Calculated properties

gas-phase dissociative electron attachment e⁻ + As(NEt2)2(OH) → As(NEt2)2 + OH⁻ | ωB97M-V//ωB97X-D3(BJ) (remark: not checked against measurements) | thermochemical threshold at 0 K 1.93 eV
gas-phase dissociative electron attachment e⁻ + SbCl2(NHtBu) → SbCl(NHtBu) + Cl⁻ | PBE0-D3(BJ)//ωB97X-D3(BJ) (remark: not checked against measurements) | thermochemical threshold at 0 K -0.03 eV
gas-phase dissociative electron attachment e⁻ + SbCl2(NEt2) → SbCl2⁻ + NEt2 | ωB97M-V//ωB97X-D3(BJ) (remark: not checked against measurements; a ground state's spin is unsure) | thermochemical threshold at 0 K 0.47 eV
gas-phase dissociative ionization e⁻ + ZnCpMe → ZnMe⁺ + Cp + 2 e⁻ | CCSD(T)//ωB97X-D3(BJ) (remark: not checked against measurements) | thermochemical threshold at 0 K 10.63 eV
gas-phase dissociative ionization e⁻ + WCl5(NMe3) → WCl5⁺ + NMe3 + 2 e⁻ | ωB97M-V//ωB97X-D3(BJ) (remark: not checked against measurements; far from the other functionals) | thermochemical threshold at 0 K 9.93 eV
gas-phase dissociative electron attachment e⁻ + InMe2Ph → InMe2 + Ph⁻ | CCSD(T)//ωB97X-D3(BJ) (remark: not checked against measurements) | thermochemical threshold at 0 K 2.15 eV
gas-phase ion-pair formation e⁻ + SbH(NEtMe)2 → SbH(NEtMe)⁻ + NEtMe⁺ (rearranged) + e⁻ | CCSD(T)//ωB97X-D3(BJ) (remark: not checked against measurements) | thermochemical threshold at 0 K 6.26 eV
gas-phase dissociative electron attachment e⁻ + Hf(iPr)(NMe2)3 → Hf(NMe2)3 + iPr⁻ | B2GP-PLYP-D3(BJ)//ωB97X-D3(BJ) (remark: not checked against measurements) | thermochemical threshold at 0 K 3.43 eV
gas-phase ion-pair formation e⁻ + Co(NH2)(iPr-amd) → Co(iPr-amd)⁺ + NH2⁻ + e⁻, iPr-amd: N,N'-diisopropylacetamidinato | PBE0-D3(BJ)//ωB97X-D3(BJ) (remark: not checked against measurements) | thermochemical threshold at 0 K 8.81 eV
the gas-phase ion-pair formation e⁻ + AsH2(SMe) → AsH2⁻ + SMe⁺ (rearranged) + e⁻ | PBE0-D3(BJ)//ωB97X-D3(BJ) (remark: not checked against measurements) | thermochemical threshold at 0 K 9.29 eV
Y(iPr)Cl2 + e⁻ → YCl2 + (CH3)2CH⁻ (gas phase) | r2SCAN-D4//ωB97X-D3(BJ) (remark: not checked against measurements) | thermochemical threshold at 0 K 2.87 eV
the gas-phase dissociative ionization e⁻ + YCp2Br → YCp2⁺ + Br + 2 e⁻ | ωB97M-V//ωB97X-D3(BJ) (remark: not checked against measurements) | thermochemical threshold at 0 K 9.59 eV